r²SCAN gives cation–anion codoped Pca2₁ HfO$_2$ (Y on 3.12% of cation sites, F on 1.56% of anion sites) (stress-free, one quasi-random Hf31YO63F cell, uniform polarization reversal with oxygen crossing the cation planes, through Pbcm) (remark: the same calculation in r2SCAN+rVV10 missed its lab check; real films switch at far lower fields) an intrinsic coercive field from the path's steepest slope (forward) of 18.0 MV/cm and an intrinsic coercive field from the path's steepest slope (backward) of 18.0 MV/cm. r²SCAN+rVV10 gives Pca2₁ HfO$_2$ with 18.8% Ti on the cation sites (stress-free, one quasi-random Hf26Ti6O64 cell, uniform polarization reversal through the tetragonal structure) (remark: this method missed its lab check; the tetragonal structure is distorted; real films switch at far lower fields) an intrinsic coercive field from the path's steepest slope (forward) of 17.0 MV/cm and an intrinsic coercive field from the path's steepest slope (backward) of 11.7 MV/cm.